Formula & Symmetry & Theory & Result \\
\hline
La₂Ir₄NiGe₃ & P4̄m2, tetragonal & GGA-PBEsol & density of states within about 0.4 eV of the Fermi level 0.653 states/eV per atom \\
La2Ni2Ga & C2/c & PET-OMat-S (machine-learned potential) & shear modulus (Hill average) 20.08 GPa; Young's modulus (Hill average) 54.92 GPa; Poisson's ratio (Hill average) 0.368; longitudinal speed of sound in a polycrystal 3.591 km/s; transverse speed of sound in a polycrystal 1.643 km/s; elastic Debye temperature 200.6 K \\